Calculated properties

According to ωB97X-D3(BJ), the saddle point for the gas-phase PtF₆ + BCl₃ → PtClF₅ + BCl₂F ligand-exchange reaction (step 2 of 2 along the triplet reaction coordinate) has a magnitude of the imaginary vibrational frequency of 116 cm-1, a Hirshfeld charge of the first reactant fragment of -0.17 e and a net spin population (α − β) on the first reactant moiety of 1.06.
At the ωB97X-D3(BJ) level, the transition state of the gas-phase ligand exchange InCl3 + Si(CH3)3(N(CH3)2) → In(N(CH3)2)Cl2 + SiCl(CH3)3 (on the singlet potential energy surface) shows a magnitude of the imaginary vibrational frequency of 119 cm-1 and a Hirshfeld charge of the first reactant fragment of -0.06 e.
At the ωB97X-D3(BJ) level, the transition state of the gas-phase oxidative addition Rh(hfac)(CO)2 + N2H4 → Rh(hfac)(NH2)2(CO)2 (singlet path; hfac: hexafluoroacetylacetonate) (remark: spin-contaminated) shows a magnitude of the imaginary vibrational frequency of 577 cm-1, a Hirshfeld charge of the first reactant fragment of -0.01 e and a magnitude of the net spin population on the first reactant's atoms of 0.40.
At the ωB97X-D3(BJ) level, the saddle point for the gas-phase MoH(O)₂F + SiH₄ → MoH₂(O)₂ + SiH₃F ligand-exchange reaction (on the singlet potential energy surface) shows a magnitude of the imaginary vibrational frequency of 320 cm-1, a length of the additional Mo-Si bond between the two reactants of 2.99 angstrom, a Mayer bond index of the additional Mo–Si bond joining the two reactants of 0.23 and a Hirshfeld charge of the first reactant fragment of -0.05 e.
According to ωB97X-D3(BJ), the transition state of the gas-phase addition W((CH3)3CN)2(N(CH3)2)2 + N2H4 → W((CH3)3CNH)((CH3)3CN)(N(CH3)2)2(NH2NH) (on the singlet potential energy surface) has a magnitude of the imaginary vibrational frequency of 1509 cm-1 and a Hirshfeld charge of the first reactant fragment of 0.11 e.
According to ωB97X-D3(BJ), the transition state of the gas-phase oxidative addition Rh(EtCp) + CH3CH2I → Rh(C2H5)(EtCp)I (triplet pathway) has a magnitude of the imaginary vibrational frequency of 227 cm-1, a length of the additional Rh-H bond between the two reactants of 1.95 angstrom, a Mayer bond index of the additional Rh–H bond joining the two reactants of 0.14, a Hirshfeld charge of the first reactant fragment of -0.07 e and a net spin population (α − β) on the first reactant moiety of 1.67.
At the ωB97X-D3(BJ) level, the transition state of the gas-phase ligand exchange Pt(CH3)2(cod) + SiH2Cl2 → PtH(CH3)(cod) + SiHCl2CH3 (singlet path, step 2 of 2; cod: 1,5-cyclooctadiene) shows a magnitude of the imaginary vibrational frequency of 124 cm-1, a length of the additional Pt-Si bond between the two reactants of 2.32 angstrom, a Mayer bond index of the additional Pt–Si bond joining the two reactants of 0.69 and a Hirshfeld charge of the first reactant fragment of 0.25 e.
According to ωB97X-D3(BJ), the transition state of the gas-phase oxidative addition Cu(acac) + N2H4 → Cu(acac)(NH2)2 (singlet path; acac: acetylacetonate) (remark: spin-contaminated) has a magnitude of the imaginary vibrational frequency of 747 cm-1, a Hirshfeld charge of the first reactant fragment of 0.01 e and a magnitude of the net spin population on the first reactant's atoms of 0.31.